{"compound": "monoclinic ZrO₂", "system": "Cl-vacancy pair (Cl_{O}–Va_{O}), charge +2, spin 1/2, on the O site with 3 Zr at a mean 2.09 Å and the O site with 3 Zr at a mean 2.09 Å, about C1 symmetry, nucleus: Zr with 6 O at 2.03 to 2.28 Å, 3.48 Å from the atom with the most spin", "method": "DD-PBE0 on HSE06 geometries", "remark": "hardly checked against measurements for such a metal; the orbital term is left out, and may be large; the isotropic part lacks core polarization", "Zr-91 spin-dipolar hyperfine constant A_dip (A∥ = A_iso + 2A_dip) [MHz]": -11.0}